Calculations on BaScAgSe3 (space group Cmcm) with DFT-HSE06 yield a ΔHf of -1.63 eV per atom.